Simulation summary

According to DFT-r2SCAN, BaPdSi3 (I4mm) has a volume of 19.9 Å³ per atom.